According to rSCAN, BaSrRu₂O₆ (space group Imm2, orthorhombic) has a net moment of 0.40 μB per atom.